the aqueous cleavage of the Si-O bond of Si(CH2NH2)(OH)2-OSiH3 (a cluster model of a low-k film or a silane's monolayer) by water, 3 further explicit waters, in pure water, associative path by ωB97M-V/SMD//B3LYP-D4 (remark: this method missed its lab check) → Gibbs energy of the reactant complex relative to the separated reactants (25 °C) -20.5 kJ/mol, Gibbs energy of the first transition state relative to the separated reactants (Si-O forms and H transfer, 25 °C) 30.7 kJ/mol, Gibbs energy of the intermediate relative to the separated reactants (adduct, 25 °C) -5.7 kJ/mol, Gibbs energy of the second transition state relative to the separated reactants (Si-O breaks, 25 °C) 20.3 kJ/mol, Gibbs energy of the product complex relative to the separated reactants (25 °C) -14.3 kJ/mol
Si-Si bond cleavage in Si(OH)F2-SiH3 (a cluster model of silicon) by HF2⁻ in aqueous solution, with 3 extra explicit water molecules and 1 M etchant, via an associative route by r²SCAN-D4/SMD//B3LYP-D4 (remark: this method missed its lab check) → Gibbs energy of the reactant complex relative to the separated reactants (25 °C) 9.9 kJ/mol, Gibbs energy of the first transition state relative to the separated reactants (Si-F forms and H transfer, 25 °C) 18.8 kJ/mol, Gibbs energy of the first intermediate relative to the separated reactants (adduct, 25 °C) -7.1 kJ/mol, Gibbs energy of the second transition state relative to the separated reactants (Si-F forms and 3 H transfers, 25 °C) 28.9 kJ/mol, Gibbs energy of the second intermediate relative to the separated reactants (adduct, 25 °C) -13.3 kJ/mol, Gibbs energy of the third transition state relative to the separated reactants (Si-Si breaks, 25 °C) 43.6 kJ/mol
the aqueous cleavage of the Zr-O bond of Zr(OH)3-OZr(OH)3 (a cluster model of ZrO2) by NH3, 3 further explicit waters, etchant at 1 mol/L, a path on which the metal first binds the new group by r²SCAN-D4/SMD//B3LYP-D4 (remark: this method missed its lab check; includes the metal's uptake of water; the metal may hold too few waters; forms with a further bridge, which can be much lower, were left out) → Gibbs energy of the reactant complex relative to the separated reactants (25 °C) -56.5 kJ/mol, Gibbs energy of the first transition state relative to the separated reactants (Zr-N forms, 25 °C) -38.4 kJ/mol, Gibbs energy of the intermediate relative to the separated reactants (with the bond whole and a new group other than water on the metal, 25 °C) -85.7 kJ/mol, Gibbs energy of the second transition state relative to the separated reactants (Zr-O breaks, 25 °C) -26.2 kJ/mol, Gibbs energy of the product complex relative to the separated reactants (25 °C) -41.4 kJ/mol
Ti–N bond breaking by H2PO4⁻(aq) in the Ti(OH)3-NHTi(OH)3 cluster model of an oxidized Ti nitride surface, explicit solvation by 3 further H2O, 1 mol dm⁻³ etchant, mechanism in which the metal first coordinates the new ligand by ωB97M-V/SMD//B3LYP-D4 (remark: this method missed its lab check; includes the metal's uptake of water; the metal may hold too few waters; forms with a further bridge, which can be much lower, were left out) → Gibbs energy of the reactant complex relative to the separated reactants (25 °C) -3.0 kJ/mol, Gibbs energy of the first transition state relative to the separated reactants (Ti-O forms, 25 °C) -2.8 kJ/mol, Gibbs energy of the intermediate relative to the separated reactants (with the bond whole and a new group other than water on the metal, 25 °C) -56.0 kJ/mol, Gibbs energy of the second transition state relative to the separated reactants (Ti-N breaks, 25 °C) -22.0 kJ/mol, Gibbs energy of the product complex relative to the separated reactants (25 °C) -79.4 kJ/mol
HF attack on SiH3-Br with Si–Br cleavage in water, with 3 extra explicit water molecules and 1 M etchant, via an associative route by LC-ωPBE-D3(BJ)/SMD//B3LYP-D4 (remark: this method missed its lab check) → Gibbs energy of the reactant complex relative to the separated reactants (25 °C) 24.8 kJ/mol, Gibbs energy of the first transition state relative to the separated reactants (Si-F forms and 2 H transfers, 25 °C) 27.0 kJ/mol, Gibbs energy of the intermediate relative to the separated reactants (adduct, 25 °C) -1.5 kJ/mol, Gibbs energy of the product complex relative to the separated reactants (25 °C) -22.7 kJ/mol
Ga-As bond oxidation in an aqueous medium with H2O2 as the oxidizing agent (GaAs represented by a Ga(OH)2(H2O)-AsH2 cluster), 4 extra explicit H2O, [etchant] = 1 M, multistep oxidation pathway by r²SCAN-D4/SMD//B3LYP-D4 (remark: this method missed its lab check; includes the metal's uptake of water; the metal may hold too few waters) → Gibbs energy of the reactant complex relative to the separated reactants (25 °C) -16.1 kJ/mol, Gibbs energy of the first transition state relative to the separated reactants (As-O forms, O-O breaks and 2 H transfers, 25 °C) 41.6 kJ/mol, Gibbs energy of the first intermediate relative to the separated reactants (with the bond whole and no new group other than water on the metal after the oxidant has split, 25 °C) -259.8 kJ/mol, Gibbs energy of the second transition state relative to the separated reactants (2 H transfers, 25 °C) -263.0 kJ/mol, Gibbs energy of the second intermediate relative to the separated reactants (with the bond whole and no new group other than water on the metal after the oxidant has split, 25 °C) -279.9 kJ/mol, Gibbs energy of the third transition state relative to the separated reactants (Ga-O forms and Ga-As breaks, 25 °C) -267.9 kJ/mol
reaction of the F⁻ anion with the silicon nitride model compound SiF3-N(SiH3)2 to break the Si–N bond under aqueous conditions, with 3 extra explicit water molecules and 1 M etchant, via an associative route by DLPNO-CCSD(T)/CBS//B3LYP-D4 plus ωB97M-V/SMD solvation (remark: this method missed its lab check) → Gibbs energy of the reactant complex relative to the separated reactants (25 °C) 41.6 kJ/mol, Gibbs energy of the first intermediate relative to the separated reactants (adduct, 25 °C) -24.8 kJ/mol, Gibbs energy of the second transition state relative to the separated reactants (Si-O forms, 25 °C) -1.5 kJ/mol, Gibbs energy of the second intermediate relative to the separated reactants (adduct, 25 °C) -5.9 kJ/mol, Gibbs energy of the third transition state relative to the separated reactants (3 H transfers, 25 °C) 51.6 kJ/mol, Gibbs energy of the third intermediate relative to the separated reactants (adduct, 25 °C) -20.2 kJ/mol
Si–H bond scission by OH⁻(aq) in the SiGe model cluster Si(GeH3)2(OH)–H, with 3 extra explicit water molecules and 1 M etchant, via an associative route by r²SCAN-D4/SMD//B3LYP-D4 (remark: this method missed its lab check) → Gibbs energy of the reactant complex relative to the separated reactants (25 °C) -18.9 kJ/mol, Gibbs energy of the first transition state relative to the separated reactants (Si-O forms and 2 H transfers, 25 °C) 39.7 kJ/mol, Gibbs energy of the first intermediate relative to the separated reactants (adduct, 25 °C) 4.5 kJ/mol, Gibbs energy of the second transition state relative to the separated reactants (Si-H breaks, 25 °C) 36.0 kJ/mol, Gibbs energy of the second intermediate relative to the separated reactants (with the bond broken and a new group on the center, 25 °C) 15.1 kJ/mol, Gibbs energy of the product complex relative to the separated reactants (25 °C) -89.3 kJ/mol
the aqueous cleavage of the Ge-O bond of GeF3-OSiH3 (a cluster model of SiGe's oxide) by H2O2 (keeping its O-O bond), 3 further explicit waters, etchant at 1 mol/L, associative path by PBE0-D3(BJ)/SMD//B3LYP-D4 (remark: this method missed its lab check) → Gibbs energy of the reactant complex relative to the separated reactants (25 °C) 33.7 kJ/mol, Gibbs energy of the first intermediate relative to the separated reactants (adduct, 25 °C) -9.7 kJ/mol, Gibbs energy of the second transition state relative to the separated reactants (Ge-O forms, 25 °C) 3.8 kJ/mol, Gibbs energy of the second intermediate relative to the separated reactants (adduct, 25 °C) -12.2 kJ/mol, Gibbs energy of the third intermediate relative to the separated reactants (adduct, 25 °C) -14.6 kJ/mol, Gibbs energy of the fourth transition state relative to the separated reactants (Ge-O breaks, 25 °C) 12.9 kJ/mol
aqueous cleavage of the B-O bond of [B(OH)2F-OSiH3]⁻ (a cluster model of borosilicate glass) by water (helped by H3PO4), 3 more waters included explicitly, 1 mol dm⁻³ etchant, proceeds dissociatively by ωB97M-V/SMD//B3LYP-D4 (remark: this method missed its lab check) → Gibbs energy of the reactant complex relative to the separated reactants (25 °C) 2.2 kJ/mol, Gibbs energy of the first transition state relative to the separated reactants (B-O breaks, 25 °C) 25.1 kJ/mol, Gibbs energy of the intermediate relative to the separated reactants (with the bond broken and nothing in its place, 25 °C) -0.8 kJ/mol, Gibbs energy of the second transition state relative to the separated reactants (B-O forms, 25 °C) 25.1 kJ/mol, Gibbs energy of the product complex relative to the separated reactants (25 °C) 9.2 kJ/mol
the aqueous cleavage of the Si-N bond of SiF3-NH2 (a cluster model of silicon nitride) by F⁻, 3 further explicit waters, etchant at 1 mol/L, associative path by ωB97M-V/SMD//B3LYP-D4 (remark: this method missed its lab check) → Gibbs energy of the reactant complex relative to the separated reactants (25 °C) 39.2 kJ/mol, Gibbs energy of the first intermediate relative to the separated reactants (adduct, 25 °C) -27.1 kJ/mol, Gibbs energy of the second transition state relative to the separated reactants (Si-O forms, 25 °C) 10.9 kJ/mol, Gibbs energy of the second intermediate relative to the separated reactants (adduct, 25 °C) 9.8 kJ/mol, Gibbs energy of the third intermediate relative to the separated reactants (adduct, 25 °C) -74.1 kJ/mol, Gibbs energy of the fourth transition state relative to the separated reactants (Si-N breaks, 25 °C) -37.1 kJ/mol
aqueous-phase Ge-H cleavage reaction between HF and the GeH(SiH3)2-H cluster representing SiGe, 3 extra explicit H2O, [etchant] = 1 M, direct route, no adduct by ωB97M-V/C-PCM//B3LYP-D4 (remark: this method missed its lab check) → Gibbs energy of the reactant complex relative to the separated reactants (25 °C) 39.7 kJ/mol, Gibbs energy of the transition state relative to the separated reactants (Ge-F forms, Ge-H breaks and 4 H transfers, 25 °C) 155.6 kJ/mol, Gibbs energy of the product complex relative to the separated reactants (25 °C) 21.7 kJ/mol
the aqueous oxidation of the Si-Si bond of Si(OSiH3)(SiH3)2-SiH3 (a cluster model of silicon under its native oxide) by peracetic acid, 3 further explicit waters, etchant at 1 mol/L, multistep oxidation by r²SCAN-D4/SMD//B3LYP-D4 (remark: this method missed its lab check) → Gibbs energy of the reactant complex relative to the separated reactants (25 °C) 26.2 kJ/mol, Gibbs energy of the intermediate relative to the separated reactants (adduct, 25 °C) 62.4 kJ/mol, Gibbs energy of the second transition state relative to the separated reactants (Si-O forms, Si-Si breaks, O-O breaks and H transfer, 25 °C) 60.7 kJ/mol, Gibbs energy of the product complex relative to the separated reactants (25 °C) -479.0 kJ/mol
the aqueous cleavage of the B-N bond of B(OH)2-NHB(NH2)2 (a cluster model of boron nitride) by F⁻, 3 further explicit waters, etchant at 1 mol/L, associative path by DLPNO-CCSD(T)/CBS//B3LYP-D4 plus ωB97M-V/SMD solvation (remark: this method missed its lab check) → Gibbs energy of the reactant complex relative to the separated reactants (25 °C) 27.3 kJ/mol, Gibbs energy of the first transition state relative to the separated reactants (B-F forms, 25 °C) 76.2 kJ/mol, Gibbs energy of the first intermediate relative to the separated reactants (adduct, 25 °C) 51.8 kJ/mol, Gibbs energy of the second transition state relative to the separated reactants (H transfer, 25 °C) 75.1 kJ/mol, Gibbs energy of the second intermediate relative to the separated reactants (adduct, 25 °C) 65.4 kJ/mol, Gibbs energy of the third transition state relative to the separated reactants (H transfer, 25 °C) 76.4 kJ/mol
aqueous cleavage of the Si-N bond of Si(NH2)2(OH)-NHSiH3 (a cluster model of silicon nitride) by H2O2 (keeping its O-O bond), with 3 extra explicit water molecules and 1 M etchant, via an associative route by PBE0-D3(BJ)/SMD//B3LYP-D4 (remark: this method missed its lab check) → Gibbs energy of the reactant complex relative to the separated reactants (25 °C) 2.7 kJ/mol, Gibbs energy of the first transition state relative to the separated reactants (Si-O forms, 25 °C) 59.3 kJ/mol, Gibbs energy of the first intermediate relative to the separated reactants (adduct, 25 °C) -5.6 kJ/mol, Gibbs energy of the second intermediate relative to the separated reactants (adduct, 25 °C) 20.3 kJ/mol, Gibbs energy of the third transition state relative to the separated reactants (H transfer, 25 °C) 33.8 kJ/mol, Gibbs energy of the third intermediate relative to the separated reactants (adduct, 25 °C) 21.3 kJ/mol
the aqueous oxidation of the Si-H bond of Si(OSiH3)2(SiH3)-H (a cluster model of silicon's native oxide) by H2O2, 3 further explicit waters, etchant at 1 mol/L, multistep oxidation by ωB97M-V/C-PCM//B3LYP-D4 (remark: this method missed its lab check) → Gibbs energy of the reactant complex relative to the separated reactants (25 °C) 37.1 kJ/mol, Gibbs energy of the intermediate relative to the separated reactants (adduct, 25 °C) 83.9 kJ/mol, Gibbs energy of the second transition state relative to the separated reactants (H-O forms, Si-H breaks, O-O breaks and H transfer, 25 °C) 122.3 kJ/mol, Gibbs energy of the product complex relative to the separated reactants (25 °C) -430.7 kJ/mol